DFT results

| Crystal | Space group | Case | Functional | Remark | Work function [eV] |
|---|---|---|---|---|---|
| MnAgAl2 | P4/mmm, no. 123 | (110) surface, thickness t = 5.9 Å | MS-B86bl | - | 4.48 |
| VCoAs | - | film, in (110) orientation,, film thickness ~8 Å, plane indexed on the ordered lattice, Fe replacing the outermost Co atoms | PBEsol | - | 4.58 |
| Hf5MoRu4 | P4/mmm | (101) surface, 9.5 Å film | r2SCAN+SOC | - | 3.72 |
| Ti3AlO | Cmcm, no. 63 | (110) surface, thickness t = 5.8 Å | PBEsol | - | 3.58 |
| Ru2CoNi2Al5 | P4/mmm | (110) surface, 8.3 Å film | HSE06 | doubtful | 4.92 |
| Ba2CaTaO6 | C2/m | (010) surface, 11.9 Å film | PBEsol | - | 5.58 |
| Ni3Sn-type UPt3 | - | (0001) surface, thickness t = 7.4 Å | PBEsol+SOC | doubtful | 4.47 |
| Ca3Cu4Ga4 | I-43m, no. 217 | (100) surface, thickness t = 11.2 Å | r2SCAN | - | 4.27 |
| Ti2ZrMoC4 | R3m | (11-20) surface, 7.8 Å film | LDA | - | 3.67 |
| TaPd2 | - | film, in (001) orientation,, around 12 Å in thickness | HSE06 | - | 5.28 |
| MgYPt2 | P4/mmm, no. 123 | (110) surface, thickness t = 7.3 Å | r2SCAN | - | 3.79 |
| Hf2RuSi2 | P4/mbm | (100) surface, 9.4 Å film | PBEsol | - | 4.17 |
| Nb3In | P4/mmm, no. 123 | (110) surface, thickness t = 12.0 Å | HSE12s | - | 4.69 |
| Sc6WSb2 | P-62m, no. 189 | (10-10) surface, thickness t = 6.5 Å | r2SCAN | - | 3.18 |
| PtPd5 | C2/m, no. 12 | (100) surface, thickness t = 6.7 Å | r2SCAN | - | 5.35 |
| ScNi2Zn | P4/mmm | (110) surface, 11.0 Å film | PBEsol | - | 4.20 |
| Y3GaSe2 | Immm | (010) surface, 5.7 Å film | r2SCAN | doubtful | 3.27 |
| Pd2Zn3Al2 | C2/m | (001) surface, 12.6 Å film | PBEsol | - | 4.32 |
| Sn3AsTe2 | C2/m, no. 12 | (001) surface, thickness t = 6.6 Å | r2SCAN+rVV10 | - | 4.75 |
| YCu4P2 | P42/mnm, no. 136 | (001) surface, thickness t = 9.4 Å | r2SCAN+SOC | - | 3.95 |
| Hf2TaNi | P4/mmm, no. 123 | (110) surface, thickness t = 8.8 Å | r2SCAN+rVV10 | - | 4.32 |
| SrPd2In | P63/mmc, no. 194 | (11-20) surface, thickness t = 9.2 Å | PBEsol | - | 3.63 |
| PdIn2 | - | film, in (111) orientation,, ~7 Å thick, outermost In replaced by Cd | r2SCAN | doubtful | 3.76 |
| TaNbInC | P-6m2 | (11-20) surface, 4.7 Å film | HSE06 | - | 3.77 |